Calculated properties

r²SCAN gives BaTm₂O₄ in Pnma, no. 62 an electron density-of-states effective mass of 0.69 m0, a N_c at 300 K of 1.4e+19 per cm³, a gap to the next-higher conduction band of 0.41 eV, a hole effective mass of 2.7 m0, a valence band DOS mass of 3.1 m0 and an effective density of states in the valence band at 300 K of 1.4e+20 per cm³.

r²SCAN predicts that Sr₂NiPt₄Si₃ in P-4m2, no. 115 has a distance between the nearest platinum and silicon atoms of 2.42 Å, a distance between the nearest nickel and platinum atoms of 2.49 Å and a distance between the nearest strontium and nickel atoms of 3.22 Å.

r2SCAN+U predicts that CrVO₄ in Pmn2₁, no. 31 has a distance between the nearest vanadium and oxygen atoms of 1.73 Å and a distance between the nearest chromium and oxygen atoms of 1.94 Å.

r²SCAN predicts that Mg₁₄ZrSn in P-6m2, no. 187 has an imaginary part of the interband dielectric function at 3 eV of 8.5 and an imaginary part of the interband dielectric function at 5 eV of 1.4.

r²SCAN gives SnTa3(PO4)6 in R3 a total magnetic moment per atom of 0.0 μB/atom.

r²SCAN predicts that Cs₂Sr(CO₃)₂ in R-3m, no. 166 has a mean net atomic charge of Cs from Bader analysis of 0.87 e, a mean net atomic charge of Sr from Bader analysis of 1.70 e, a mean net atomic charge of C from Bader analysis of 2.34 e and a mean net atomic charge of O from Bader analysis of -1.35 e.

r²SCAN predicts that HfNb in P2₁/m, no. 11 has a reflectance at 450 nm of 47 %, a reflectance at 550 nm of 52 %, a reflectance at 633 nm of 63 % and a reflectance at 650 nm of 65 %.

r²SCAN predicts that Rb2Li14Sn3O14 in Immm has an E_hull of 0.0 meV per atom, an E_coh of 4.22 eV atom⁻¹, a crystal density of 4.05 g/cm3 and a formation energy per atom including spin-orbit coupling of -2.002 eV atom⁻¹.

r2SCAN+rVV10 gives Ba2MgAu3Bi4 in P-4m2 a distance between the nearest gold and bismuth atoms of 2.78 Å, a distance between the nearest magnesium and bismuth atoms of 2.94 Å and a distance between the nearest barium and gold atoms of 3.72 Å.

r²SCAN predicts that Ti₂PdIn in P2₁/m, no. 11 (remark: metallic, and in good metals electrons carry most of the heat) has a B/G ratio of 3.46, a longitudinal speed of sound of 4.80 km/s, a v_t of 2.19 km/s, a v_m of 2.47 km/s, a Debye temp. of 284 K and a minimum lattice thermal conductivity of 0.76 W/mK.

r²SCAN gives Sr₂Cu₄Ga₃Ge in P-4m2, no. 115 a worst-axis resistivity scaling figure of merit ρ_0 × λ of 45.1 ×10⁻¹⁶ Ω m².

r²SCAN gives Sr₂Pd₄Zn₃In in P-4m2, no. 115 a real relative permittivity (n² − k²) at 633 nm of -12 and an ε″(633 nm) of 12.